Q: What does HSE (33% exact exchange) with PBEsol spin-orbit shift give for CuI doped to 10^15.1 atoms/cm³ with sulfur and to 10^15 atoms/cm³ with cadmium (grown at 350 °C, anion share 0.75)?
A: The acceptor binding energy is 0.294 eV.